Calculated properties

compound	symmetry	system	method	remark	result
Mo3Rh2Ni	P-6m2	-	PET-OMat-S (machine-learned potential)	-	volume 14.4 Å³ per atom
Ba3SiS	Imma	-	DFT (LDA)	doubtful: the gap is so narrow that the bands may be inverted	hole mass (harmonic mean over directions) 0.468 m_e
NiTeBr	R3m	-	DFT-HSE06	doubtful: a missing or small moment may come from starting with too little spin, or none	density of states within about 0.2 eV of the Fermi level 0.652 states/eV per atom; mean Fermi velocity 3.907 10⁵ m/s
Mo3TaSe8	P-3m1	-	DFT-HSE06	-	density of states within about 0.4 eV of the Fermi level 0.362 states/eV per atom
CsKTeF6	P312	-	DFT-PBEsol	-	theoretical band gap 4.16 eV
FeNiMn2O6	R3	-	DFT-PBEsol	not the ground state; doubtful: the cell isn't fully relaxed	reflectance at 589 nm 39.90 %; refractive index at 589 nm 2.197; extinction coefficient at 589 nm 2.098; refractive index at 193 nm 1.498; extinction coefficient at 193 nm 1.544
Sc3RhPd2Ga3	P-62m	-	DFT-r2SCAN	-	formation energy -0.92 eV per atom
CuSn2Te3	Immm	+3.6% strain along [100], no Poisson relaxation	DFT-r2SCAN	-	mean distance to the nearest neighbour 2.990 Å; shortest distance from Sn to its first shell of neighbours 3.107 Å; longest distance from Sn to its first shell of neighbours 3.167 Å